Simulation summary

compound; space group; functional; average atomic basin volume of gadolinium from Bader analysis [Å^3]; average atomic basin volume of palladium from Bader analysis [Å^3]
GdPd; Cmcm; DFT-r2SCAN; 18.7; 27.0